* HfCa2O4 (Pbam), (010) surface plane, on: cation: r2SCAN NH3 adsorption energy (ΔE_ads) at a cationic metal or metalloid center -0.99 eV
* Y3VO6 (Ia-3), (111) surface, on: cation: r2SCAN+U (remark: with the NH3 split) NH3 adsorption energy (ΔE_ads) at a cationic metal or metalloid center -1.05 eV
* TiMnLiO4 (P4322), (001) surface plane, on: cation: r2SCAN+U NH3 adsorption energy (ΔE_ads) at a cationic metal or metalloid center -0.95 eV
* WSc2Ba3O9 (P-3m1), (10-10) surface plane: r2SCAN (remark: with the NH3 split) NH3 adsorption energy (ΔE_ads) at a cationic metal or metalloid center -1.31 eV
* TiHf7O16 (P-1), (11-3) surface plane: r2SCAN NH3 adsorption energy (ΔE_ads) at a cationic metal or metalloid center -1.53 eV
* Hf3GeO8 (I-42m), (001) surface plane: r2SCAN NH3 adsorption energy (ΔE_ads) at a cationic metal or metalloid center -1.20 eV
* Mn5O8 (C2/m), (31-1) surface, on: cation: r2SCAN+U NH3 adsorption energy (ΔE_ads) at a cationic metal or metalloid center -1.38 eV
* murdochite-type MnNi6O8, (100) surface plane: r2SCAN+U NH3 adsorption energy (ΔE_ads) at a cationic metal or metalloid center -0.97 eV
* Co2Sr3O6 (C2/c), (010) surface plane, on: cation: r2SCAN+U (remark: with the NH3 split) NH3 adsorption energy (ΔE_ads) at a cationic metal or metalloid center -0.99 eV
* Fe2Ge3O8 (P43212), (100) surface plane, on: cation: r2SCAN+U NH3 adsorption energy (ΔE_ads) at a cationic metal or metalloid center -1.40 eV